Calculated properties

1. Ir4Si5 [P21/m], at 300 K: r2SCAN cutoff frequency for 50% of the phonon heat transport 61 1/cm, cutoff frequency for 90% of the phonon heat transport 131 1/cm
2. SrAlO(BO₃) [Pccn], at 600 K: r2SCAN cutoff frequency for 50% of the phonon heat transport 86 1/cm, cutoff frequency for 90% of the phonon heat transport 772 1/cm
3. KSmSe₂ [R3̄m], at 300 K: r2SCAN+rVV10 cutoff frequency for 50% of the phonon heat transport 65 1/cm, cutoff frequency for 90% of the phonon heat transport 133 1/cm
4. Ni₂TaGa [Fm3̄m], at 300 K: r2SCAN cutoff frequency for 50% of the phonon heat transport 57 1/cm, cutoff frequency for 90% of the phonon heat transport 158 1/cm
5. bismuth scandate [Pnma], at 300 K: r2SCAN cutoff frequency for 50% of the phonon heat transport 49 1/cm, cutoff frequency for 90% of the phonon heat transport 262 1/cm
6. Ga₇AlO₁₂ [P1̄], at 600 K: r2SCAN cutoff frequency for 50% of the phonon heat transport 71 1/cm, cutoff frequency for 90% of the phonon heat transport 160 1/cm
7. BaYCuTe₃ [Cmcm], at 600 K: r2SCAN+rVV10 cutoff frequency for 50% of the phonon heat transport 35 1/cm, cutoff frequency for 90% of the phonon heat transport 101 1/cm
8. YH₂Br [P3̄m1], at 300 K: r2SCAN+rVV10 cutoff frequency for 50% of the phonon heat transport 76 1/cm, cutoff frequency for 90% of the phonon heat transport 167 1/cm
9. Cd₅OS₄ [I4̄m2], at 300 K: r2SCAN cutoff frequency for 50% of the phonon heat transport 37 1/cm, cutoff frequency for 90% of the phonon heat transport 88 1/cm
10. Ba3Te2O9 [P63/mmc], at 300 K: r2SCAN cutoff frequency for 50% of the phonon heat transport 52 1/cm, cutoff frequency for 90% of the phonon heat transport 318 1/cm
11. layered perovskite K₂MgF₄, at 300 K: r2SCAN cutoff frequency for 50% of the phonon heat transport 84 1/cm, cutoff frequency for 90% of the phonon heat transport 356 1/cm
12. Sr2SbH [P4/nmm], at 600 K: r2SCAN+rVV10 cutoff frequency for 50% of the phonon heat transport 65 1/cm, cutoff frequency for 90% of the phonon heat transport 127 1/cm
13. lithium tungstate-IV [C2/c], at 300 K: r2SCAN cutoff frequency for 50% of the phonon heat transport 51 1/cm, cutoff frequency for 90% of the phonon heat transport 246 1/cm
14. Ba₈SrSb₆ [R3̄], at 600 K: r2SCAN+rVV10 cutoff frequency for 50% of the phonon heat transport 23 1/cm, cutoff frequency for 90% of the phonon heat transport 73 1/cm
15. Sm₂MnTiO₆ [P2₁/c], at 600 K: r2SCAN+U cutoff frequency for 50% of the phonon heat transport 53 1/cm, cutoff frequency for 90% of the phonon heat transport 198 1/cm
16. tavorite lithium iron hydroxyphosphate, at 600 K: r2SCAN+U cutoff frequency for 50% of the phonon heat transport 78 1/cm, cutoff frequency for 90% of the phonon heat transport 189 1/cm
17. Li2SiF6 [P321], at 300 K: r2SCAN cutoff frequency for 50% of the phonon heat transport 67 1/cm, cutoff frequency for 90% of the phonon heat transport 120 1/cm
18. HfTeSe [C2/m], at 300 K: r2SCAN+rVV10 cutoff frequency for 50% of the phonon heat transport 36 1/cm, cutoff frequency for 90% of the phonon heat transport 87 1/cm
19. Sr₆(BP₄O₁₆)(PO₄) [I4̄c2], at 300 K: r2SCAN cutoff frequency for 50% of the phonon heat transport 46 1/cm, cutoff frequency for 90% of the phonon heat transport 390 1/cm
20. SiC [P3m1], at 300 K: r2SCAN cutoff frequency for 50% of the phonon heat transport 179 1/cm, cutoff frequency for 90% of the phonon heat transport 361 1/cm
21. K₂SrZn₂O₄ [C2/m], at 300 K: r2SCAN cutoff frequency for 50% of the phonon heat transport 50 1/cm, cutoff frequency for 90% of the phonon heat transport 158 1/cm
22. MnIn₂Se₂S₂ [C2], at 600 K: r2SCAN+rVV10 cutoff frequency for 50% of the phonon heat transport 32 1/cm, cutoff frequency for 90% of the phonon heat transport 65 1/cm
23. beta-indium monoselenide [P6₃/mmc], at 300 K: r2SCAN+rVV10 cutoff frequency for 50% of the phonon heat transport 39 1/cm, cutoff frequency for 90% of the phonon heat transport 74 1/cm
24. In4S3 [Pnnm], at 300 K: r2SCAN+rVV10 cutoff frequency for 50% of the phonon heat transport 23 1/cm, cutoff frequency for 90% of the phonon heat transport 93 1/cm
25. α-magnesium sesquicarbide, at 600 K: r2SCAN cutoff frequency for 50% of the phonon heat transport 116 1/cm, cutoff frequency for 90% of the phonon heat transport 279 1/cm
26. FeAlTeO6 [P-31c], at 600 K: r2SCAN+U cutoff frequency for 50% of the phonon heat transport 99 1/cm, cutoff frequency for 90% of the phonon heat transport 312 1/cm
27. sigma-nickel pyrophosphate, at 300 K: r2SCAN+U cutoff frequency for 50% of the phonon heat transport 70 1/cm, cutoff frequency for 90% of the phonon heat transport 209 1/cm
28. Li₄Ta₃NbO₁₂ [R3], at 600 K: r2SCAN cutoff frequency for 50% of the phonon heat transport 71 1/cm, cutoff frequency for 90% of the phonon heat transport 178 1/cm
29. LaIrO₃ [Pnma], at 300 K: r2SCAN cutoff frequency for 50% of the phonon heat transport 62 1/cm, cutoff frequency for 90% of the phonon heat transport 169 1/cm
30. Ba2Ca(BO3)2 [C2/m], at 600 K: r2SCAN cutoff frequency for 50% of the phonon heat transport 54 1/cm, cutoff frequency for 90% of the phonon heat transport 262 1/cm
31. BaNi₂(PO₄)₂ [R3̄], at 300 K: r2SCAN+U cutoff frequency for 50% of the phonon heat transport 67 1/cm, cutoff frequency for 90% of the phonon heat transport 215 1/cm
32. BaCrSe₂F [P2₁/m], at 600 K: r2SCAN cutoff frequency for 50% of the phonon heat transport 41 1/cm, cutoff frequency for 90% of the phonon heat transport 128 1/cm